[HSE] B3PAsSb (No. 8): calculated lowest direct band-gap energy E_dir = 1.703 eV
[GGA-PBEsol] BaAg, (010)-oriented film, ~10 Å thick, outermost Ag replaced by Cd: E_vac − E_F = 2.75 eV